Calculated properties

Within PBEsol, the ordered Cd0.5Hg0.5S (100) surface (space group Pna21) (10.8 Å thick) is found to have an IP of 5.71 eV. Ca3Mg4Ge4 (space group C2/m) was studied in PBEsol, where its density of states within about 0.4 eV of the Fermi energy equals 0.182 states/eV per atom. Within r²SCAN+D3(BJ)-ATM, a neutral Ti vacancy (site 1 of 3) in Ti3Cu4In (space group P4/mmm) (32-atom cell) is found to have a density of states within about 0.4 eV of the Fermi energy of 0.651 states/eV per atom, a spin polarisation in the vicinity of the Fermi level of 11.41 %, a total magnetic moment per cell of 8.126 Bohr magnetons and a maximum local spin moment of 1.065 Bohr magnetons. intermetallic MnCrIr6 (space group P-6m2) was studied in PBEsol+SOC, where its density of states within about 0.4 eV of the Fermi energy equals 0.915 states/eV per atom, its maximum local spin moment equals 2.341 Bohr magnetons and its largest orbital moment magnitude on any atom equals 0.155 Bohr magnetons. Within r2SCAN, Si substituting for P (site 2 of 3) in Ga4NP3 (space group R3m) (1 in 12) is found to have a lattice parameter a of 3.699 Å, a c of 36.57 Å, an avg. dopant–NN distance (4 neighbors) of 2.353 Å and a volumetric strain based on volume per atom of 0.381 %. LaCo2GeN (space group Cmcm) was studied in r2SCAN, where its heat of formation equals -0.64 eV per atom. HfTi2V2N5 (hafnium titanium vanadium nitride) (space group I4/mmm) was studied in MACE-MPA-0 (machine-learned potential), where its B0 equals 253 GPa. the ordered In0.6Ga0.4As0.2Sb0.8 (100) surface (space group Imm2) (8.9 Å thick) was studied in LDA, where its IP equals 4.74 eV. the intermetallic Ru3GaAl2 (010) surface (space group Cmmm) (19.0 Å thick) was studied in HSE03, where its density of states within about 0.2 eV of the Fermi energy equals 0.701 states/eV per atom. Within r2SCAN, gallium at the zinc position in Cu2ZnSiSSe3 (space group Cm) (1-in-4 replacement) is found to have a ΔE_sub of 1.34 eV. The (100) facet of W3Si4 (tungsten silicide) (space group I4/mmm) (7.9 Å thick) was studied in PBEsol, where its work function equals 4.64 eV. Chromium at the silicon position in thortveitite-type Y2Si2O7 (dopant: Cr, 16.7%) was studied in HSE06, where its lattice parameter a equals 6.862 Å, its lattice parameter b equals 9.032 Å, its c equals 4.784 Å, its avg. dopant–NN distance (4 neighbors) equals 1.751 Å and its volumetric strain based on volume per atom equals 1.366 %. A (101) slab of BaCo2N2 (barium cobalt nitride) (film thickness ~8 Å, plane indexed on the ordered lattice, Cu replacing the outermost Co atoms) was studied in PBEsol, where its work function equals 3.12 eV. A neutral nickel-site vacancy (site 3 of 4) in intermetallic Y3Ni8Ag (space group Cm) (pure-element reservoirs, 36-atom supercell) was studied in r²SCAN+rVV10, where its defect formation energy equals 1.87 eV. A neutral nitrogen-site vacancy (site 1 of 2) in CsKNiC4N4 (space group C2/c) (supercell size: 44 atoms) was studied in PBEsol+U, where its total magnetic moment per cell equals 0.999 Bohr magnetons and its maximum local spin moment equals 0.301 Bohr magnetons. Carbon at the oxygen position in alpha-cristobalite SiO2 (space group P41212) (dopant: C, 3.12%) was studied in HSE06, where its lattice parameter a equals 5.094 Å, its c equals 7.132 Å, its avg. dopant–NN distance (2 neighbors) equals 1.797 Å and its volumetric strain based on volume per atom equals 1.980 %.